Computed values

| Crystal | Symmetry | Case | Functional | Remark | Result |
|---|---|---|---|---|---|
| Mo-for-Se substitution in a suspended 2H Janus MoSSe monolayer | - | - | dielectric-dependent range-separated hybrid r2SCAN | - | most stable charge with Fermi level in mid gap 0.00 e; highest stable charge 1 e; lowest stable charge -1 e |
| 4H-carborundum | - | C_Si–C_i center, 4H polytype, charge +1, Cs symmetry, atom: one of the defect's two C, with 3 C as neighbours | DFT-r2SCAN | - | single-atom (Einstein) wavenumber (stiffest axis, with all other atoms held) 1123 cm-1; single-atom (Einstein) wavenumber (middle axis, with all other atoms held) 848 cm-1; single-atom (Einstein) wavenumber (softest axis, with all other atoms held) 500 cm-1 |
| aqueous conversion of [Ag(C2H8N2)(H2O)2]⁺ (roughly tetrahedral, singlet, ligand bound by 2 amine N) to [Ag(C2H8N2)(H2O)]⁺ (trigonal planar, singlet, ligand bound by 2 amine N) | - | balanced by liquid water; ligand, in any protonation state: ethylenediamine | r2SCAN-D4/SMD//B3LYP-D4 with no outer waters | not checked against measurements | standard Gibbs energy change at 25 °C -5.5 kJ/mol |
| scandium digermanide | Cmcm | single-crystalline, (011) top surface, in-plane current with I ⟂ [100], specularity parameter p = 0 at all surfaces | r2SCAN + a Boltzmann size-effect model | not checked against measurements; its bulk resistivity comes from a calculation that missed its lab check | thin-film resistivity at 295 K (5 nm thick) 52.5 μΩ cm; thin-film resistivity at 295 K (10 nm thick) 41.3 μΩ cm; thin-film resistivity at 295 K (20 nm thick) 35.5 μΩ cm |
| rhombohedral aluminium trifluoride | - | point defect As_Al | DD-RSH-CAM | the host's gap may be too wide | transition level above valence band (+2/0) 7.58 eV; transition level below conduction band (+2/0) 7.93 eV; transition level above valence band (0/-1) 11.93 eV; transition level below conduction band (0/-1) 3.59 eV; transition level above valence band (-1/-2) 12.20 eV; transition level below conduction band (-1/-2) 3.32 eV |
| the gas-phase dissociation InMe(NMe2) → InMe + NMe2 | - | - | ωB97M-V//ωB97X-D3(BJ) | not checked against measurements | bond dissociation energy at 0 K 1.02 eV |
| a-SiO2 between two W(110) contacts (1.8 extra O/nm²) | - | Si atom (bonded to 4 O at 1.60 to 1.65 Å; 3.3 Å into the amorphous SiO2 from the electrode's outer plane) in a stack | PBEsol ΔSCF on r2SCAN geometries | atoms' shifts narrowly missed their lab check; one small model of the interface; the stack has a lower, rebuilt form; the shift's zero is unsure by a few tenths of an eV; the frozen core made Si's shifts 12% too large in test molecules | core-level Si 2p binding-energy shift (relative to the mean line 3 to 5.5 Å from the metal in the amorphous SiO2) -0.23 eV; initial-state part of the Si 2p shift (relative to the mean line 3 to 5.5 Å from the metal in the amorphous SiO2) -0.02 eV; final-state (screening) part of the Si 2p shift (relative to the mean line 3 to 5.5 Å from the metal in the amorphous SiO2) -0.21 eV |
| electron attachment to an isolated CF3NO molecule with dissociation into neutral CF3 and the NO⁻ anion | - | parent molecule: trifluoronitrosomethane | ωB97M-V//ωB97X-D3(BJ) | not checked against measurements | thermochemical threshold energy at 0 K 1.63 eV |